DFT results

hydrogen-doped penta-PdSe2 monolayer, hydrogen on the selenium site, free-standing
functional: dielectric-dependent range-separated hybrid r2SCAN
highest stable charge: 1 e
lowest stable charge: -1 e

zinc-blende ZnSe, nickel in an interstitial position
functional: r2SCAN with HSE06 band edges
remark: a lower state may be missing; a further charge may be stable
highest stable charge: 2 e
lowest stable charge: 0.00 e

tetragonal zirconia, arsenic dopant on a zirconium site
functional: hybrid DFT (HSE06)
remark: this method missed its lab check
highest stable charge: 1 e
lowest stable charge: -1 e

In3AlAs4 (P-43m), Cl on As's site, an ordered alloy
functional: r2SCAN+rVV10 with HSE06 band edges
highest stable charge: 2 e
lowest stable charge: 0.00 e

zinc-blende AlAs (F-43m), interstitial Cr
functional: r2SCAN with HSE06 band edges
remark: a lower state may be missing; a charge may not be stable; a further charge may be stable
highest stable charge: 2 e

zinc-blende boron arsenide, cobalt in an interstitial position
functional: r2SCAN with HSE06 band edges
remark: a lower state may be missing
highest stable charge: 1 e
lowest stable charge: -1 e

wurtzite zinc oxide (P63mc, no. 186), nitrogen dopant on an oxygen site
functional: DD-RSH-CAM
remark: this method missed its lab check
highest stable charge: 1 e
lowest stable charge: -1 e

c-boron nitride, chromium in an interstitial position
functional: r2SCAN with HSE06 band edges
remark: a lower state may be missing
highest stable charge: 3 e
lowest stable charge: 0.00 e

ZB indium phosphide, nickel dopant on an indium site
functional: r2SCAN+rVV10 with HSE06 band edges
remark: this method missed its lab check
highest stable charge: 0.00 e
lowest stable charge: -1 e

alpha-silicon nitride, boron dopant on a nitrogen site, 2a site, CN = 3 (Si), d_avg = 1.73 Å
functional: hybrid DFT (HSE06)
highest stable charge: 1 e
lowest stable charge: -2 e

rhombohedral perovskite lanthanum aluminate, chlorine dopant on an oxygen site
functional: hybrid DFT (HSE06)
remark: a further charge may be stable; this method missed its lab check
highest stable charge: 1 e
lowest stable charge: 0.00 e

macedonite (lead titanate), arsenic dopant on a lead site
functional: r2SCAN with HSE06 band edges
remark: a further charge may be stable; this method missed its lab check
highest stable charge: 1 e
lowest stable charge: 0.00 e